Q: What does B3LYP-D4/C-PCM give for the aqueous cleavage of the Si-O bond of Si(CH2Cl)(CH3)2-OSiH3 (a cluster model of a silylated oxide or low-k film) by F⁻ (3 further explicit waters, etchant at 1 mol/L, associative path) (remark: this method missed its lab check)?
A: The Gibbs free energy increase at 25 °C between the two points that define the ωB97M-V barrier is 99.3 kJ/mol.

Q: What does B3LYP-D4/C-PCM give for the hydrolysis of the Ge-Ge bond in Ge(GeH3)(OH)2-GeH3 (a cluster model of germanium) in aqueous solution (pure water, 6 explicit water molecules added, direct reaction, no adduct formed) (remark: this method missed its lab check; ωB97M-V's barriers for Ge and SiGe are far above those from measured etch rates)?
A: The Gibbs free energy increase at 25 °C between the two points that define the ωB97M-V barrier is 132.5 kJ/mol.

Task: estimate the B3LYP-D4/C-PCM result for the aqueous cleavage of the B-O bond of B(OH)F-OSi(OH)3 (a cluster model of borosilicate glass) by F⁻ with NH4⁺ (extra explicit H2O: 3, etchant: 1 mol/L, preassociated, mechanism: associative) (remark: this method missed its lab check; rough, as its top isn't a saddle).
Answer: Gibbs free energy increase at 25 °C between the two points that define the ωB97M-V barrier 79.6 kJ/mol

Q: What does B3LYP-D4/C-PCM give for the aqueous cleavage of the Si-Si bond of SiH(OSiH3)2-SiH3 (a cluster model of silicon's native oxide) by HF2⁻ with NH4⁺ (extra explicit H2O: 3, etchant: 1 mol/L, preassociated, mechanism: associative) (remark: this method missed its lab check; B3LYP-D4 and ωB97M-V disagree, so the saddle may be misplaced)?
A: The Gibbs free energy increase at 25 °C between the two points that define the ωB97M-V barrier is 103.7 kJ/mol.

Q: What does B3LYP-D4/C-PCM give for Si-O bond hydrolysis of Si(OH)3-OGe(OH)3 (model of SiGe oxide) in water, aided by NH3 (associative attack at 1 molar etchant, with 3 more water molecules included explicitly) (remark: this method missed its lab check)?
A: The Gibbs free energy increase at 25 °C between the two points that define the ωB97M-V barrier is 74.7 kJ/mol.

Q: What does B3LYP-D4/C-PCM give for Hf–O bond cleavage in Hf(OH)3-OHf(OH)3 (a cluster model of HfO2) by HF in aqueous solution (6 additional explicit waters, etchant concentration 1 mol/L, via initial coordination of the entering group to the metal) (remark: this method missed its lab check; the metal has fewer neighbors than in many solids, so may react far more easily than its film; the metal may hold too few waters; ωB97M-V's barriers on metals are below measured ones; forms with a further bridge, which can be much lower, were left out)?
A: The Gibbs free energy increase at 25 °C between the two points that define the ωB97M-V barrier is 54.6 kJ/mol.

Task: estimate the B3LYP-D4/C-PCM result for the aqueous cleavage of the Si-N bond of Si(NH2)2(OH)-N(SiH3)2 (a cluster model of silicon nitride) by two HF (3 further explicit waters, etchant at 1 mol/L, its parts already together, associative path) (remark: this method missed its lab check; probably overstates the barrier, as another protonated group would leave first; ωB97M-V's Si-N barriers are far below those from measured etch rates).
Answer: Gibbs free energy increase at 25 °C between the two points that define the ωB97M-V barrier 70.3 kJ/mol

Task: estimate the B3LYP-D4/C-PCM result for the aqueous cleavage of the Si-Si bond of Si(OH)3-Si(OH)3 (a cluster model of silicon) by HF (3 further explicit waters, etchant at 1 mol/L, associative path) (remark: this method missed its lab check).
Answer: Gibbs free energy increase at 25 °C between the two points that define the ωB97M-V barrier 91.4 kJ/mol

Task: estimate the B3LYP-D4/C-PCM result for Si nitride Si-N bond cleavage by H2F3⁻ (Si(OH)F2-NHSiH3 cluster, aqueous phase) (associative attack at 1 molar etchant, with 3 more water molecules included explicitly) (remark: this method missed its lab check; ωB97M-V's Si-N barriers are far below those from measured etch rates).
Answer: Gibbs free energy increase at 25 °C between the two points that define the ωB97M-V barrier 32.8 kJ/mol

Q: What does B3LYP-D4/C-PCM give for the aqueous-phase reaction of HF2⁻ with SiH(SiH3)2-SiH3 (Si cluster model) that breaks the Si-Si bond (associative attack at 1 molar etchant, with 6 more water molecules included explicitly) (remark: this method missed its lab check; rough, as its top isn't a saddle)?
A: The Gibbs free energy increase at 25 °C between the two points that define the ωB97M-V barrier is 147.2 kJ/mol.

Q: What does B3LYP-D4/C-PCM give for Si–Si scission by aqueous HF/H3O⁺ in SiHF2-SiH3 (Si cluster model) (extra explicit H2O: 3, etchant: 1 mol/L, preassociated, mechanism: associative) (remark: this method missed its lab check)?
A: The Gibbs free energy increase at 25 °C between the two points that define the ωB97M-V barrier is 134.4 kJ/mol.

Q: What does B3LYP-D4/C-PCM give for F⁻-induced Ge-Si bond rupture with NH4⁺ present in the Ge(SiH3)3-SiH3 cluster model of SiGe in aqueous media (1 M pre-complexed etchant, +3 explicit H2O, direct reaction, no adduct formed) (remark: this method missed its lab check; a lower path may exist; ωB97M-V's barriers for Ge and SiGe are far above those from measured etch rates)?
A: The Gibbs free energy increase at 25 °C between the two points that define the ωB97M-V barrier is 201.9 kJ/mol.

Task: estimate the B3LYP-D4/C-PCM result for Si–Ge bond cleavage in SiF3-Ge(GeH3)3 (a cluster model of SiGe) by HF in aqueous solution (associative attack at 1 molar etchant, with 3 more water molecules included explicitly) (remark: this method missed its lab check; B3LYP-D4 and ωB97M-V disagree, so the saddle may be misplaced; a lower path may exist; ωB97M-V's barriers for Ge and SiGe are far above those from measured etch rates).
Answer: Gibbs free energy increase at 25 °C between the two points that define the ωB97M-V barrier 105.4 kJ/mol

Task: estimate the B3LYP-D4/C-PCM result for the aqueous cleavage of the Si-O bond of Si(OH)3-OB(OH)3⁻ (a cluster model of borosilicate glass) by water (helped by NH3) (associative attack at 1 molar etchant, with 3 more water molecules included explicitly) (remark: this method missed its lab check).
Answer: Gibbs free energy increase at 25 °C between the two points that define the ωB97M-V barrier 72.2 kJ/mol

Task: estimate the B3LYP-D4/C-PCM result for the aqueous oxidation of the Si-Si bond of SiH3-SiH3 (a cluster model of silicon) by HO2⁻ (no further explicit waters, etchant at 1 mol/L, multistep oxidation) (remark: this method missed its lab check; with so few waters the barrier may be far off).
Answer: Gibbs free energy increase at 25 °C between the two points that define the ωB97M-V barrier 29.9 kJ/mol

Q: What does B3LYP-D4/C-PCM give for hydrolytic cleavage of the germanium–silicon bond of the SiGe model compound GeH(SiH3)(OH)-SiH3 facilitated by aqueous H3PO4 (reactants plus 3 explicit H2O, etchant conc. 1 M, direct non-adduct route) (remark: this method missed its lab check; ωB97M-V's barriers for Ge and SiGe are far above those from measured etch rates)?
A: The Gibbs free energy increase at 25 °C between the two points that define the ωB97M-V barrier is 174.9 kJ/mol.

Q: What does B3LYP-D4/C-PCM give for Si–O bond cleavage in SiF3-OSiH3 (a cluster model of SiO2) by H3PO4 in aqueous solution (associative attack at 1 molar etchant, with 6 more water molecules included explicitly) (remark: this method missed its lab check)?
A: The Gibbs free energy increase at 25 °C between the two points that define the ωB97M-V barrier is 35.7 kJ/mol.

Task: estimate the B3LYP-D4/C-PCM result for the aqueous reaction in which the HO2⁻ anion oxidizes the silicon–germanium bond of the SiGe model cluster Si(GeH3)(OH)F-GeH3 (3 extra explicit H2O, [etchant] = 1 M, multistep oxidation pathway) (remark: this method missed its lab check; ωB97M-V's barriers for Ge and SiGe are far above those from measured etch rates).
Answer: Gibbs free energy increase at 25 °C between the two points that define the ωB97M-V barrier 30.5 kJ/mol

Q: What does B3LYP-D4/C-PCM give for H2F3⁻-mediated cleavage of the Si-O bond of Si(OH)2F-OH in water (associative attack at 1 molar etchant, with 3 more water molecules included explicitly) (remark: this method missed its lab check)?
A: The Gibbs free energy increase at 25 °C between the two points that define the ωB97M-V barrier is 35.9 kJ/mol.

Task: estimate the B3LYP-D4/C-PCM result for the cleavage of the Ge–Si bond by aqueous OH⁻ in the GeH2(SiH3)-SiH3 cluster model of SiGe (reactants plus 4 explicit H2O, etchant conc. 1 M, direct non-adduct route) (remark: this method missed its lab check; ωB97M-V's barriers for Ge and SiGe are far above those from measured etch rates).
Answer: Gibbs free energy increase at 25 °C between the two points that define the ωB97M-V barrier 122.6 kJ/mol